We ran DD-PBE0 + transition-state theory with r2SCAN prefactors on a doubly H-occupied O vacancy in amorphous indium gallium zinc oxide (In:Ga:Zn = 1:4:1) (per-site values, averaged) (remark: a learned potential made the glass; not checked against measurements) and found that its decimal logarithm of the per-second rate of the lowest-barrier step from two metal-bonded H to one metal-bonded H plus a hydroxyl group at 100 °C, charge 0 is -1.3, its decimal logarithm of the per-second rate of the lowest-barrier step from two metal-bonded H to one metal-bonded H plus a hydroxyl group at 250 °C, charge 0 is 2.8 and its decimal logarithm of the per-second rate of the lowest-barrier step from two metal-bonded H to one metal-bonded H plus a hydroxyl group at 400 °C, charge 0 is 5.1.

We ran optB88-vdW//PBE0-D3(BJ) on the gas-phase reaction CH3C(CH2)CCH → CH2C(CH2)CCH + H (remark: not checked against measurements) and found that its reaction enthalpy at 298 K is 363.6 kJ/mol.